DFT results

Q: What does ωB97M-V//ωB97X-D3(BJ) give for the gas-phase dissociation SiBr(NMe2)2 → Si(NMe2)2 + Br (remark: not checked against measurements)?
A: The bond dissociation energy (BDE) at 0 K is 2.06 eV.

Task: estimate the r²SCAN-D4//ωB97X-D3(BJ) result for the removal of one hydrogen atom from an isolated CHFCl molecule to leave CFCl (remark: not checked against measurements).
Answer: bond dissociation energy (BDE) at 0 K 3.40 eV

Task: estimate the B2GP-PLYP-D3(BJ)//ωB97X-D3(BJ) result for cleavage of the RuBr2(CO)–CO bond in gas-phase RuBr2(CO)2 (remark: not checked against measurements).
Answer: bond dissociation energy (BDE) at 0 K 1.95 eV

Q: What does r²SCAN-D4//ωB97X-D3(BJ) give for the gas-phase dissociation TaPhF4 → TaPhF3 + F (remark: not checked against measurements)?
A: The bond dissociation energy (BDE) at 0 K is 6.22 eV.